Simulation summary

1. A-La₂O₃, N_{O}–V_{O} pair, q = -1, 4- and 6-fold O sites, Cs symmetry: DFT-r2SCAN mean N–La distance (defect N to 4 La neighbours) 2.348 angstrom, total magnetic moment (spin contribution) 0 Bohr magnetons